DFT results

Calculations on CaCu4P2 (R-3m) with DFT-r2SCAN yield a volume of 14.8 A^3/atom. Calculations on ZrNiSi3 (Cmmm) (12 GPa) with DFT-r2SCAN yield a volume of 14.0 A^3/atom. Calculations on MnAl (Pm-3m) (+2.4% biaxial strain in the (001) plane) with MS1 yield a volume of 12.8 A^3/atom. Calculations on LaCuSb2O7Cl (P4/mmm) (at 3 GPa) with SevenNet-l3i5 (machine-learned potential) yield a volume of 14.8 A^3/atom. With DFT-PBEsol, we obtain for Ti4Mn3Fe (I4/mmm) (under uniaxial strain of -0.8% in the [001] direction) a volume of 12.5 A^3/atom. With MACE-MPA-0 (machine-learned potential), we obtain for Y3Ni2MnAl3 (P-62m) a volume of 19.0 A^3/atom. With DFT (LDA), we obtain for CrNi3 (Pmmm) a volume of 10.1 A^3/atom. Calculations on Sr2MgSe3 (Immm) with DFT-HSE06 yield a volume of 27.4 A^3/atom.